Computed values

[r2SCAN+U] CoPuF5 in C2/c: sizes of spin moments (with spin-orbit coupling, Co) = 2.62 μB, sizes of spin moments (with spin-orbit coupling, Pu) = 4.20 μB
[r2SCAN+rVV10] Tl2HgPaBr6 in #1: sizes of spin moments (with spin-orbit coupling, Pa) = 0.88 μB, net spin moment (with spin-orbit coupling) = 0.93 μB per formula unit
[r²SCAN] Ba2PtInO6 in #166: sizes of spin moments (with spin-orbit coupling, Pt) = 0.26 μB, net spin moment (with spin-orbit coupling) = 0.77 μB per formula unit
[r²SCAN] CrSnSe2 in #166: sizes of spin moments (with spin-orbit coupling, Cr) = 2.78 μB
[r²SCAN] La2Co4Ge3Sb in P4mm: sizes of spin moments (with spin-orbit coupling, Co) = 1.19 μB
[r²SCAN] RhNpRuO6 in #163: sizes of spin moments (with spin-orbit coupling, Np) = 1.01 μB, sizes of spin moments (with spin-orbit coupling, Ru) = 0.65 μB
[r2SCAN+rVV10] Li2CaNpTe4 in #10: sizes of spin moments (with spin-orbit coupling, Np) = 3.14 μB
[r2SCAN+U] NaUCl5 in #15: sizes of spin moments (with spin-orbit coupling, U) = 1.73 μB
[r2SCAN+rVV10] CsMnBi in P4/nmm: sizes of spin moments (with spin-orbit coupling, Mn) = 4.38 μB
[r²SCAN] RbGdW2O8 in #15: sizes of spin moments (with spin-orbit coupling, Gd) = 6.84 μB
[r²SCAN] HfZrFeNi in #216: sizes of spin moments (with spin-orbit coupling, Hf) = 0.19 μB, sizes of spin moments (with spin-orbit coupling, Zr) = 0.19 μB, sizes of spin moments (with spin-orbit coupling, Fe) = 1.67 μB, sizes of spin moments (with spin-orbit coupling, Ni) = 0.54 μB, net spin moment (with spin-orbit coupling) = 1.43 μB per formula unit
[r2SCAN+U] SrPu(BO3)2 in R-3: sizes of spin moments (with spin-orbit coupling, Pu) = 3.43 μB, net spin moment (with spin-orbit coupling) = 3.84 μB per formula unit
[r²SCAN] Ba3PuRe2N8 in #164: sizes of spin moments (with spin-orbit coupling, Pu) = 3.36 μB
[r2SCAN+U+rVV10] Tl2VBr6 in #12: sizes of spin moments (with spin-orbit coupling, V) = 1.11 μB, net spin moment (with spin-orbit coupling) = 1.00 μB per formula unit
[r²SCAN] TaV2Ga in P4/mmm: sizes of spin moments (with spin-orbit coupling, V) = 1.79 μB
[r²SCAN] Cr5Te6 in #163: sizes of spin moments (with spin-orbit coupling, Te) = 0.19 μB, net spin moment (with spin-orbit coupling) = 18.05 μB per formula unit
[r2SCAN+rVV10] CmH2Br in #166: sizes of spin moments (with spin-orbit coupling, Cm) = 6.07 μB
[r2SCAN+rVV10] Tl2MnGaSe4 in #82: sizes of spin moments (with spin-orbit coupling, Mn) = 3.72 μB
[r²SCAN] Bi2CmO4Cl in #123: sizes of spin moments (with spin-orbit coupling, Cm) = 6.30 μB
[r²SCAN] V12CoSn3 in Pmmm: sizes of spin moments (with spin-orbit coupling, Co) = 1.47 μB
[r2SCAN+U] RbPbMoF6 in #74: sizes of spin moments (with spin-orbit coupling, Mo) = 1.71 μB, net spin moment (with spin-orbit coupling) = 3.00 μB per formula unit
[r²SCAN] Ti2Pd3Pt in #65: sizes of spin moments (with spin-orbit coupling, Ti) = 0.50 μB, net spin moment (with spin-orbit coupling) = 1.23 μB per formula unit
[r²SCAN] PuSbO5 in #15: sizes of spin moments (with spin-orbit coupling, Pu) = 2.50 μB
[r2SCAN+rVV10] PbTcBr6 in #12: sizes of spin moments (with spin-orbit coupling, Tc) = 2.13 μB
[r2SCAN+U] CoU2O6 in #150: sizes of spin moments (with spin-orbit coupling, Co) = 2.61 μB, sizes of spin moments (with spin-orbit coupling, U) = 0.87 μB, net spin moment (with spin-orbit coupling) = 1.00 μB per formula unit
[r2SCAN+rVV10] FrEuPS4 in #11: sizes of spin moments (with spin-orbit coupling, Eu) = 6.80 μB, net spin moment (with spin-orbit coupling) = 6.97 μB per formula unit
[r²SCAN] CaCoSn2 in #63: sizes of spin moments (with spin-orbit coupling, Co) = 0.66 μB
[r2SCAN+U] CuHfF6 in #12: sizes of spin moments (with spin-orbit coupling, Cu) = 0.84 μB
[r2SCAN+U+rVV10] CsIn2TiI6 in #8: sizes of spin moments (with spin-orbit coupling, Ti) = 0.95 μB
[r²SCAN] K4Tl3MnO8 in #12: sizes of spin moments (with spin-orbit coupling, Mn) = 3.32 μB
[r²SCAN] Fe4Pd7Pt in #2: sizes of spin moments (with spin-orbit coupling, Fe) = 3.38 μB, sizes of spin moments (with spin-orbit coupling, Pd) = 0.33 μB, sizes of spin moments (with spin-orbit coupling, Pt) = 0.33 μB, net spin moment (with spin-orbit coupling) = 15.65 μB per formula unit
[r²SCAN] Fe2Pt3Cu2 in #65: sizes of spin moments (with spin-orbit coupling, Fe) = 3.27 μB, net spin moment (with spin-orbit coupling) = 7.25 μB per formula unit